* ordered Mo1.5W0.5O3 in R3: MS2 (remark: doubtful: it includes the strain energy of another functional's geometry) mixing enthalpy with respect to R-3c Mo2O3 and R-3c W2O3 -8.080 meV/atom